We ran PBEsol, fully quasi-harmonic on NbH₂ (niobium dihydride) (P6₃mc) and found that its mean linear thermal expansion coefficient at 300 K (full QHA, PBEsol) is 5.5 ppm/K.
When Sc3P2 (Pnma) is calculated with PBEsol, the mean linear thermal expansion coefficient at 300 K (full QHA, PBEsol) is 10.1 ppm/K and the PBEsol percentage of the other modes' thermal expansion cancelled at 300 K by phonons that stiffen on expansion is 0.0 %.
We ran PBEsol on spinel CuTi₂S₄ and found that its mean linear thermal expansion coefficient at 300 K (full QHA, PBEsol) is 9.5 ppm/K and its PBEsol percentage of the other modes' thermal expansion cancelled at 300 K by phonons that stiffen on expansion is 2 %.
When LuMoC₂ (Pnma) is calculated with PBEsol, the mean linear thermal expansion coefficient at 300 K (full QHA, PBEsol) is 6.0 ppm/K and the PBEsol percentage of the other modes' thermal expansion cancelled at 300 K by phonons that stiffen on expansion is 0.0 %.
We ran PBEsol on PrGaSb₂ (C222₁) and found that its mean linear thermal expansion coefficient at 300 K (full QHA, PBEsol) is 13.1 ppm/K and its fraction of the positive contribution to thermal expansion canceled by modes with negative Grüneisen parameters at 300 K (PBEsol) is 1 %.
When Al4NbCN4 (P3m1) is calculated with PBEsol, the mean linear thermal expansion coefficient at 300 K (full QHA, PBEsol) is 3.9 ppm/K and the PBEsol percentage of the other modes' thermal expansion cancelled at 300 K by phonons that stiffen on expansion is 1 %.
When La₃Th (Pm3̄m) is calculated with PBEsol, the mean linear thermal expansion coefficient at 300 K (full QHA, PBEsol) is 9.2 ppm/K and the PBEsol percentage of the other modes' thermal expansion cancelled at 300 K by phonons that stiffen on expansion is 5 %.
We ran PBEsol on CuZn₃ (Pnma) and found that its mean linear thermal expansion coefficient at 300 K (full QHA, PBEsol) is 24.1 ppm/K and its fraction of the positive contribution to thermal expansion canceled by modes with negative Grüneisen parameters at 300 K (PBEsol) is 0.0 %.
We ran PBEsol on antiperovskite Nd₃InN and found that its mean linear thermal expansion coefficient at 300 K (full QHA, PBEsol) is 8.3 ppm/K and its fraction of the positive contribution to thermal expansion canceled by modes with negative Grüneisen parameters at 300 K (PBEsol) is 0.0 %.
We ran PBEsol on PdAg5HgIn (P4/mmm) and found that its mean linear thermal expansion coefficient at 300 K (full QHA, PBEsol) is 21.8 ppm/K and its PBEsol percentage of the other modes' thermal expansion cancelled at 300 K by phonons that stiffen on expansion is 0.0 %.
We ran PBEsol on DyTl₂In (P4/mmm) and found that its mean linear thermal expansion coefficient at 300 K (full QHA, PBEsol) is 22.4 ppm/K, its PBEsol percentage of the other modes' thermal expansion cancelled at 300 K by phonons that stiffen on expansion is 0.0 % and its PBEsol-calculated average linear TEC mismatch with a 21 × 10⁻⁶ K⁻¹ target at T = 300 K is 1.5 ppm/K.
When Ho₃AlC (Pm3̄m) is calculated with PBEsol, fully quasi-harmonic, the mean linear thermal expansion coefficient at 300 K (full QHA, PBEsol) is 7.7 ppm/K.
We ran PBEsol on Zr₅Tl₃Sn (P6₃/mcm) and found that its mean linear thermal expansion coefficient at 300 K (full QHA, PBEsol) is 12.3 ppm/K and its PBEsol percentage of the other modes' thermal expansion cancelled at 300 K by phonons that stiffen on expansion is 0.0 %.
We ran PBEsol on Ce4PdTl12 (Im-3m) and found that its mean linear thermal expansion coefficient at 300 K (full QHA, PBEsol) is 22.3 ppm/K, its PBEsol percentage of the other modes' thermal expansion cancelled at 300 K by phonons that stiffen on expansion is 0.0 % and its PBEsol-calculated average linear TEC mismatch with a 21 × 10⁻⁶ K⁻¹ target at T = 300 K is 1.7 ppm/K.
We ran PBEsol on YbAg₂ (Imma) and found that its mean linear thermal expansion coefficient at 300 K (full QHA, PBEsol) is 17.3 ppm/K, its PBEsol percentage of the other modes' thermal expansion cancelled at 300 K by phonons that stiffen on expansion is 6 % and its bulk modulus at 0 K times the square of the mean linear thermal expansion coefficient at 300 K (PBEsol) is 15.7 J/(m³ K²).
When AgZn₇ (Fm3̄m) is calculated with PBEsol, fully quasi-harmonic, the mean linear thermal expansion coefficient at 300 K (full QHA, PBEsol) is 34.3 ppm/K.
We ran PBEsol on LiMoZn₆ (Fm3̄m) and found that its mean linear thermal expansion coefficient at 300 K (full QHA, PBEsol) is 14.7 ppm/K, its PBEsol percentage of the other modes' thermal expansion cancelled at 300 K by phonons that stiffen on expansion is 0.0 % and its PBEsol-calculated average linear TEC mismatch with a 21 × 10⁻⁶ K⁻¹ target at T = 300 K is 7.3 ppm/K.
When MgCu₄P₂ (P4₂/mnm) is calculated with PBEsol, the mean linear thermal expansion coefficient at 300 K (full QHA, PBEsol) is 19.1 ppm/K, the PBEsol percentage of the other modes' thermal expansion cancelled at 300 K by phonons that stiffen on expansion is 1 % and the bulk modulus at 0 K times the square of the mean linear thermal expansion coefficient at 300 K (PBEsol) is 34.1 J/(m³ K²).
When Li4MnZr2Br12 (Cmmm) is calculated with PBEsol, the mean linear thermal expansion coefficient at 300 K (full QHA, PBEsol) is 51.4 ppm/K, the PBEsol percentage of the other modes' thermal expansion cancelled at 300 K by phonons that stiffen on expansion is 0.0 % and the adiabatic temperature rise per unit pressure at 300 K (PBEsol) is 20.7 K/GPa.
When NaAuSn (Pnma) is calculated with PBEsol, the mean linear thermal expansion coefficient at 300 K (full QHA, PBEsol) is 22.3 ppm/K, the PBEsol percentage of the other modes' thermal expansion cancelled at 300 K by phonons that stiffen on expansion is 0.0 % and the PBEsol-calculated average linear TEC mismatch with a 21 × 10⁻⁶ K⁻¹ target at T = 300 K is 1.1 ppm/K.
When TbB₂C₂ (P4/mbm) is calculated with PBEsol, the mean linear thermal expansion coefficient at 300 K (full QHA, PBEsol) is 6.5 ppm/K, the PBEsol percentage of the other modes' thermal expansion cancelled at 300 K by phonons that stiffen on expansion is 0.0 % and the abs(mean αL) (PBEsol, 300 K) is 6.3 ppm/K.
We ran PBEsol, fully quasi-harmonic on SrCdBi2 (I4/mmm) and found that its mean linear thermal expansion coefficient at 300 K (full QHA, PBEsol) is 22.3 ppm/K.
We ran PBEsol, fully quasi-harmonic on D023 hafnium trialuminide (I4/mmm) and found that its mean linear thermal expansion coefficient at 300 K (full QHA, PBEsol) is 11.2 ppm/K.
When rock-salt LaTe (Fm-3m) is calculated with PBEsol, the mean linear thermal expansion coefficient at 300 K (full QHA, PBEsol) is 11.3 ppm/K and the PBEsol percentage of the other modes' thermal expansion cancelled at 300 K by phonons that stiffen on expansion is 4 %. Experiment gives it a linear thermal expansion coefficient of 18 10⁻⁶/K (293 to 573 K, X-ray).
We ran PBEsol on MgPd3H (Pm-3m) and found that its mean linear thermal expansion coefficient at 300 K (full QHA, PBEsol) is 18.1 ppm/K and its PBEsol percentage of the other modes' thermal expansion cancelled at 300 K by phonons that stiffen on expansion is 0.0 %.
When rock-salt neodymium monoselenide (Fm3̄m) is calculated with PBEsol, the mean linear thermal expansion coefficient at 300 K (full QHA, PBEsol) is 12.2 ppm/K and the PBEsol percentage of the other modes' thermal expansion cancelled at 300 K by phonons that stiffen on expansion is 1 %.
We ran PBEsol on YZn₄Al₄P₈ (P3m1) and found that its mean linear thermal expansion coefficient at 300 K (full QHA, PBEsol) is 6.3 ppm/K and its PBEsol percentage of the other modes' thermal expansion cancelled at 300 K by phonons that stiffen on expansion is 20 %.
When AlB2-type tantalum diboride is calculated with PBEsol, fully quasi-harmonic, the mean linear thermal expansion coefficient at 300 K (full QHA, PBEsol) is 6.6 ppm/K. When TaB2 (P6/mmm) is measured, the linear thermal expansion coefficient is 8.2 10⁻⁶/K (300 to 1300 K).
We ran PBEsol, fully quasi-harmonic on PaAs (Fm3̄m) and found that its mean linear thermal expansion coefficient at 300 K (full QHA, PBEsol) is 6.4 ppm/K.
When Cu₆P₂Se (I4/mmm) is calculated with PBEsol, the mean linear thermal expansion coefficient at 300 K (full QHA, PBEsol) is 19.6 ppm/K and the PBEsol percentage of the other modes' thermal expansion cancelled at 300 K by phonons that stiffen on expansion is 1 %.
We ran PBEsol on LaRh₅Pd₂Ga₉ (I4mm) and found that its mean linear thermal expansion coefficient at 300 K (full QHA, PBEsol) is 13.1 ppm/K and its PBEsol percentage of the other modes' thermal expansion cancelled at 300 K by phonons that stiffen on expansion is 0.0 %.
We ran PBEsol on HfAuAl (F4̄3m) and found that its mean linear thermal expansion coefficient at 300 K (full QHA, PBEsol) is 7.6 ppm/K and its fraction of the positive contribution to thermal expansion canceled by modes with negative Grüneisen parameters at 300 K (PBEsol) is 0.0 %.